## monoclinic Cu₄Zr₂Te₅S [Cm, #8], +4.5% biaxial strain in the (001) plane
evGW@r²SCAN results
theoretical smallest valence-to-conduction band gap at the same k-point: 0.995 eV

## tetragonal TaRu₅Si₄ [P4/mmm, #123]
HSE06 results
density of electronic states g(E) within roughly 0.2 eV on either side of the Fermi level: 0.296 states/eV per atom

## Cu2InGa4 [C2/m], -1.5% biaxial strain in the (100) plane
SOGGA results
density of electronic states g(E) within roughly 0.2 eV on either side of the Fermi level: 0.340 states/eV per atom
mean biaxial stress (tension positive): -1.837 GPa

## MgPbMn2Te4 [R3m]
HSE06 results
remark: not the ground state
max. atomic spin moment m_s: 4.697 μ_B

## tetragonal Sr₂Pd₄As₃Pb [P4̄m2, #115], -2.25% biaxial strain in the (110) plane
MS-B86bl results
density of electronic states g(E) within roughly 0.2 eV on either side of the Fermi level: 0.512 states/eV per atom
mean biaxial stress (tension positive): -2.558 GPa

## Zn6GaAl [Cmmm], Cmmm order
PBEsol results
formation energy per atom: 0.03 eV per atom

## hexagonal CaAu₂Al [P6₃/mmc, #194]
SCAN results
density of electronic states g(E) within roughly 0.2 eV on either side of the Fermi level: 0.326 states/eV per atom

## rhombohedral Ga₇P₂N₄Sb [R3m, #160]
PET-OMAD-S (machine-learned potential) results
formation energy per atom: -0.21 eV per atom

## Y2CoPd3 [R-3m]
MACE-MPA-0 (machine-learned potential) results
Hill-averaged shear modulus G_H: 43.22 GPa
isotropic Young's modulus in the Voigt–Reuss–Hill (VRH) scheme: 114.6 GPa
C11: 168.2 GPa
C12: 78.07 GPa
C13: 73.76 GPa
C33: 200.7 GPa

## orthorhombic Mg₄SSe₂Te [Pmm2, #25], at 2 GPa
PBEsol results
effective mass of electrons: 0.21 mₑ

## orthorhombic Al₄ZrGeS₁₀ [Amm2, #38], +1% biaxial strain in the (100) plane
PBEsol results
theoretical bandgap energy: 0.58 eV

## orthorhombic Ba₂Ti₂O₅ [Pmmm, #47]
PBEsol results
formation energy per atom: -3.02 eV per atom